crystal & symmetry & system & theory & remark & result \\
\hline
monoclinic HfO2 & P21/c & fluorine in an interstitial position, in the energetically most favorable arrangement on its migration route & hybrid DFT (HSE06) & not checked against measurements & relaxation volume (charge -1, Fermi level at the valence band top) 3.0 Å³; relaxation volume (charge -1, Fermi level at the conduction band bottom) 2.9 Å³ \\
CuAl & C2/m & off-center Cl on the Cu site, Cu(4i) site with d_NN = 2.38 Å (to Al), cell angle β = 125° & DFT (r2SCAN) & a host atom left its site as it relaxed & relaxation volume (240-site supercell) 13.8 Å³; distance from the defect atom to the nearest Al atom 2.27 Å; displacement of the Cl defect atom from the center of its site 1.44 Å \\
alpha-Al2O3 & - & carbon substituting for oxygen paired with hydrogen in an interstitial position, ground-state structure at each charge state q & DD-r2SCAN & not checked against measurements & relaxation volume (charge +1, Fermi level at the valence band top) 7.1 Å³; relaxation volume (charge +1, Fermi level at the conduction band bottom) 15.2 Å³; slope of the formation energy with tensile biaxial strain in the (001) plane (charge +1, Fermi level at the valence band top) -135 meV/%; slope of the formation energy with tensile strain under uniaxial stress along [100] (charge +1, Fermi level at the valence band top, minimum over orientations) -71 meV/%; slope of the formation energy with tensile strain under uniaxial stress along [100] (charge +1, Fermi level at the valence band top, maximum over orientations) -29 meV/% \\
Mo3Si & Pm-3n & hydrogen in an interstitial position, a further low-energy position, H adjacent to 3 Mo and 1 Si, 1.75 Å off the closest undisplaced Si site & DFT (r2SCAN) & rough, from a coarse k-mesh & relaxation volume 2.8 Å³ \\
WSi2 & I4/mmm & P on Si's site & DFT (r2SCAN) & - & relaxation volume (225-site supercell) -0.6 Å³; distance from the defect atom to the nearest W atom 2.56 Å; Bader charge of the P defect atom -0.79 e \\
zinc-blende SiGe & F-43m & P on Ge's site next to interstitial O, an ordered alloy, in its lowest form at each charge & DD-r2SCAN & not checked against measurements & relaxation volume (charge -1, Fermi level at the valence band top) -0.2 Å³; relaxation volume (charge -1, Fermi level at the conduction band bottom) 2.5 Å³; slope of the formation energy with tensile biaxial strain in the (001) plane (charge -1, Fermi level at the valence band top, minimum over orientations) -20 meV/%; slope of the formation energy with tensile biaxial strain in the (001) plane (charge -1, Fermi level at the valence band top, maximum over orientations) 43 meV/%; slope of the formation energy with tensile strain under uniaxial stress along [110] (charge -1, Fermi level at the valence band top, minimum over orientations) -10 meV/%; slope of the formation energy with tensile strain under uniaxial stress along [110] (charge -1, Fermi level at the valence band top, maximum over orientations) 37 meV/% \\
HfSiO4 & I41/amd & interstitial H next to interstitial H, in its lowest form at each charge & DD-r2SCAN & not checked against measurements & relaxation volume (charge -2, Fermi level at the valence band top) 4.5 Å³; relaxation volume (charge -2, Fermi level at the conduction band bottom) -3.3 Å³; slope of the formation energy with tensile biaxial strain in the (001) plane (charge -2, Fermi level at the valence band top) 45 meV/%; slope of the formation energy with tensile strain under uniaxial stress along [100] (charge -2, Fermi level at the valence band top) 21 meV/% \\
CuAl2 & I4/mcm & chlorine in an interstitial position & DFT (r2SCAN) & - & relaxation volume (192-site supercell) 29.3 Å³; distance from the defect atom to the nearest Al atom 2.36 Å \\
InGaZnO4 & P2/m & lithium substituting for zinc paired with tin substituting for gallium, cation-ordered structure, lowest-energy configuration for each charge state & HSEsol & not checked against measurements & relaxation volume (charge +1, Fermi level at the valence band top) 7.9 Å³; relaxation volume (charge +1, Fermi level at the conduction band bottom) 11.6 Å³ \\
fcc Cu & - & substitutional zirconium & RPBE & the same calculation in PBEsol missed its lab check & relaxation volume 11.9 Å³; slope of the formation energy with tensile biaxial strain in the (111) plane -121 meV/%; slope of the formation energy with tensile strain under uniaxial stress along [100] -17 meV/% \\
NiSi2 & Fm-3m & nickel vacancy & DFT (PBEsol) & not checked against measurements & relaxation volume -5.9 Å³; slope of the formation energy with tensile biaxial strain in the (001) plane 34 meV/%; slope of the formation energy with tensile strain under uniaxial stress along [100] 10 meV/% \\
Mo & Im-3m & Ge on Mo's site next to a vacancy of Mo, in the lowest form on its migration path & DFT (PBEsol) & this method missed its lab check & relaxation volume -7.3 Å³ \\
fcc Ag & - & substitutional silicon & DFT (PBEsol) & this method missed its lab check & relaxation volume -1.9 Å³; slope of the formation energy with tensile biaxial strain in the (111) plane 16 meV/%; slope of the formation energy with tensile strain under uniaxial stress along [100] 2 meV/% \\
SiC & P63mc & substitutional Ge on the Si site at the (6,2) double Shockley stacking fault on the (0001) plane, 4H polytype, Zhdanov symbol read towards the Si-terminated face, charge state q = 0 & r2SCAN (VASP) & - & relaxation volume (far from the fault) 3.0 Å³ \\
Al3Sc & Pm-3m & rhenium substituting for aluminum & DFT (r2SCAN) & - & relaxation volume (216-site supercell) -1.4 Å³; distance from the defect atom to the nearest Al atom 2.77 Å; Bader charge of the Re defect atom -3.36 e \\
Si & Fd-3m & V_Si at an undissociated 60° perfect dislocation, Burgers vector 1/2⟨110⟩, line along ⟨110⟩, glide plane (111), core structure: glide set, with a 5/7 ring and its core atoms paired along the line, one defect per 15.4 Å of line & DFT (r2SCAN) & - & relaxation volume (in the bulk, charge 0) -21.2 Å³ \\
wurtzite ZnO & P63mc & fluorine substituting for oxygen paired with nitrogen substituting for oxygen, ground-state structure at each charge state q & DD-r2SCAN & not checked against measurements & relaxation volume (charge +1, Fermi level at the valence band top) 6.7 Å³; relaxation volume (charge +1, Fermi level at the conduction band bottom) 9.1 Å³; slope of the formation energy with tensile biaxial strain in the (001) plane (charge +1, Fermi level at the valence band top) -57 meV/%; slope of the formation energy with tensile strain under uniaxial stress along [100] (charge +1, Fermi level at the valence band top, minimum over orientations) -31 meV/%; slope of the formation energy with tensile strain under uniaxial stress along [100] (charge +1, Fermi level at the valence band top, maximum over orientations) 15 meV/% \\
hexagonal La2O3 & - & cobalt in an interstitial position, in the energetically most favorable arrangement on its migration route & hybrid DFT (HSE06) & a rival form or path lies close; not checked against measurements & relaxation volume (charge 0) 21.8 Å³ \\
β-Ga2O3 & C2/m & Hf on Ga's site, in its lowest form at each charge & hybrid DFT (HSE06) & not checked against measurements & relaxation volume (charge +1, Fermi level at the valence band top) 8.0 Å³; relaxation volume (charge +1, Fermi level at the conduction band bottom) 15.4 Å³; slope of the formation energy with tensile biaxial strain in the (001) plane (charge +1, Fermi level at the valence band top) -127 meV/%; slope of the formation energy with tensile strain under uniaxial stress along [100] (charge +1, Fermi level at the valence band top) -22 meV/% \\
zinc-blende BN & - & manganese substituting for boron, ground-state structure at each charge state q & hybrid DFT (HSE06) & the spin is unsure; not checked against measurements & relaxation volume (charge 0) 10.2 Å³; slope of the formation energy with tensile biaxial strain in the (001) plane (charge 0, minimum over orientations) -496 meV/%; slope of the formation energy with tensile biaxial strain in the (001) plane (charge 0, maximum over orientations) -356 meV/%; slope of the formation energy with tensile strain under uniaxial stress along [110] (charge 0, minimum over orientations) -250 meV/%; slope of the formation energy with tensile strain under uniaxial stress along [110] (charge 0, maximum over orientations) -180 meV/% \\
B2 RuAl & Pm-3m & ruthenium antisite on the aluminum site & RPBE & not checked against measurements & relaxation volume 2.2 Å³; change in the total moment from the defect 2.3 μB; slope of the formation energy with tensile biaxial strain in the (001) plane -28 meV/%; slope of the formation energy with tensile strain under uniaxial stress along [100] -10 meV/% \\
alpha-quartz SiO2 & P3221 & C on O's site next to interstitial H, in its lowest form at each charge & DD-r2SCAN & not checked against measurements & relaxation volume (charge -1, Fermi level at the valence band top) 14.1 Å³; relaxation volume (charge -1, Fermi level at the conduction band bottom) -6.5 Å³; slope of the formation energy with tensile biaxial strain in the (001) plane (charge -1, Fermi level at the valence band top) -73 meV/%; slope of the formation energy with tensile strain under uniaxial stress along [100] (charge -1, Fermi level at the valence band top, minimum over orientations) -49 meV/%; slope of the formation energy with tensile strain under uniaxial stress along [100] (charge -1, Fermi level at the valence band top, maximum over orientations) -22 meV/% \\
rock-salt TiN & - & palladium substituting for titanium paired with a titanium vacancy, in the energetically most favorable arrangement on its migration route & DFT (PBEsol) & a rival form or path lies close; not checked against measurements & relaxation volume 2.5 Å³ \\
fluorite-type CoSi2 & - & hydrogen in an interstitial position, in the energetically most favorable arrangement on its migration route & DFT (r2SCAN) & not checked against measurements & relaxation volume 2.4 Å³ \\